{"compound": "Nb7S8", "space_group": "P3m1", "method": "DFT (r2SCAN)", "remark": "the magnetic order is undecided", "magnetic moment [μB/atom]": 0.00}
{"compound": "V2TlTe4", "space_group": "C2/m", "method": "r²SCAN+rVV10", "remark": "the magnetic order is undecided", "magnetic moment [μB/atom]": 0.00}
{"compound": "Rh3Sc3SiP2", "space_group": "P-62m", "method": "DFT (r2SCAN)", "magnetic moment [μB/atom]": 0.00}
{"compound": "Ir3ScB2", "space_group": "P6/mmm", "method": "DFT (r2SCAN)", "remark": "the magnetic order is undecided", "magnetic moment [μB/atom]": 0.00}